DFT results

PBEsol predicts that KFeZr2O6 [Amm2] (remark: not the ground state) has an average volume per atom of 14 Å³/atom.

PET-OMAD-S (machine-learned potential) predicts that orthorhombic ordered PtSn0.5Si0.5 [Pmn21] has a wavenumber of the lowest-lying optical phonon at the Brillouin zone centre (negative if imaginary) of 51.73 cm-1.